Simulation summary

Crystal, Symmetry, Method, Modulus of rigidity [GPa], E [GPa]
monoclinic WMoSe₄, Pm, r²SCAN+rVV10, 35, 85
diyttrium carbide electride, R3̄m, r²SCAN+D4, 33, 85